Calculated properties

| formula | symmetry | case | method | remark | result | expt. |
|---|---|---|---|---|---|---|
| Fe1 Si2 Ti1 | Fm-3m, #225 | on the lattice of MnFeSi2 | LDA | doubtful: the run may have ended in a false, metastable or unconverged electronic or spin state | net spin moment 0.00 μ_B/atom | - |
| O6 Pb2 Sn1 Zr1 | Pmm2, #25 | - | GW (G0W0 from r2SCAN) | - | calculated minimum direct band gap 3.842 eV | - |
| antiperovskite Sr$_{3}$GeO | Pnma, #62 | at 6 GPa | r2SCAN | - | longest Ge–neighbour distance in the first coordination sphere 3.477 angstrom; volume strain ε$_{V}$ -9.355 % | - |
| As2 Ba3 Sb1 | P-62m, #189 | - | r2SCAN | - | volume 38.9 Å^3/atom | - |
| F12 Os1 Rb2 Ru1 | C2, #5 | - | PBEsol | - | average of the 6 shortest interatomic distances from the Rb site 2.784 angstrom | - |
| Na4C4P3N | Pmm2 | - | MACE-MPA-0 (machine-learned potential) | doubtful: it relaxed to a cell whose proportions differ from the given one's by over 8% | volume 20.1 Å^3/atom | - |
| Be2Zn3S5 | R3m | - | HSE06 | - | calculated minimum direct band gap 4.049 eV; direction-averaged hole mass m$_{h}$ (harmonic mean) 0.498 m₀ | - |
| As1 Ge1 Mg1 Sb1 | C2, #5 | - | MACE-MPA-0 (machine-learned potential) | - | volume 28.6 Å^3/atom | - |
| Ge1 Pd7 | Fm-3m, #225 | - | PBEsol | - | Poisson's ratio (Hill) 0.386; polycrystalline longitudinal elastic wave velocity v$_{l}$ 4.761 km/s; polycrystalline shear wave velocity 2.051 km/s; elastic Debye temperature θ$_{D}$ 282.6 K | - |
| SrCaTe4 | P4/nbm | -0.8% uniaxial strain along [110] | PBEsol | - | volume 31.6 Å^3/atom | - |
| TiPdHg2 | P4/mmm | - | PET-OMat-S (machine-learned potential) | not the ground state | formation enthalpy -0.03 eV/atom | - |
| Fe1 Sb1 Zr1 | P6$_{3}$mc, #186 | - | SCAN+rVV10 | doubtful | formation enthalpy -0.48 eV/atom | - |
| Co1 Ni1 Si2 Zr2 | C2/m, #12 | - | HSE06 | - | N(E) within ~0.2 eV of E$_{F}$ 0.367 states/eV per atom | - |
| Pb2 Se4 Sn1 Zn1 | Pm, #6 | - | r2SCAN | - | formation enthalpy -0.54 eV/atom | - |
| P | R-3m, #166 | at 2 GPa | HSE06+BSE | - | refractive index at 589 nm including excitonic effects 2.923 | P (yellow, I-43m) at ambient pressure: refractive index = 2.1442 (at 589 nm, 298 K) |
| Ag1 Hf1 Zr4 | P4/mmm, #123 | - | r2SCAN | - | K$_{0}$ 98 GPa | - |
| Ba2 S3 Zn1 | Pnma, #62 | +0.8% biaxial strain in the (001) plane | r2SCAN | - | average electron effective mass 0.58 m₀ | - |
| reidite (ZrSiO$_{4}$) | - | +0.75% biaxial strain in the (110) plane | r2SCAN | doubtful | average electron effective mass 3.88 m₀ | - |
| Cu5 In1 Zn4 | P4/mmm, #123 | - | MACE-MPA-0 (machine-learned potential) | - | Voigt–Reuss–Hill shear modulus 27.09 GPa; Young's modulus E in the Hill approximation 74.79 GPa; elastic stiffness coefficient c$_{11}$ 112.1 GPa; elastic stiffness coefficient c$_{12}$ 102.6 GPa; elastic stiffness coefficient c$_{13}$ 95.10 GPa; elastic stiffness coefficient c$_{33}$ 127.2 GPa | - |
| Al6 As1 N5 | R3, #146 | +1% biaxial strain in the (0001) plane | rSCAN | - | direction-averaged hole mass m$_{h}$ (harmonic mean) 0.835 m₀ | - |
| Ga2 Mn1 S2 Se2 | P1, #1 | - | PET-OMat-S (machine-learned potential) | - | Voigt–Reuss–Hill shear modulus 20.31 GPa; Young's modulus E in the Hill approximation 51.40 GPa; Poisson's ratio (Hill) 0.265; polycrystalline longitudinal elastic wave velocity v$_{l}$ 3.933 km/s; polycrystalline shear wave velocity 2.223 km/s; elastic Debye temperature θ$_{D}$ 255.1 K | - |
| Mn1 O4 Pt1 | C2/m, #12 | - | vdW-DF2 | - | highest spin moment of any atom 2.742 Bohr magnetons | - |
| Cu1 Ge1 Rh2 | Fm-3m, #225 | - | HSE06 | - | elastic stiffness coefficient c$_{44}$ 97.46 GPa; Poisson's ratio (Hill) 0.336; polycrystalline longitudinal elastic wave velocity v$_{l}$ 5.558 km/s; polycrystalline shear wave velocity 2.764 km/s; elastic Debye temperature θ$_{D}$ 393.0 K | - |
| Co4 Fe3 Ni1 | P-4m2, #115 | at 6 GPa | r2SCAN | - | N(E) within ~0.2 eV of E$_{F}$ 0.564 states/eV per atom; spin polarization near the Fermi level -47.20 %; highest spin moment of any atom 2.958 Bohr magnetons; orbital magnetic moment of the most magnetic element 0.051 Bohr magnetons | - |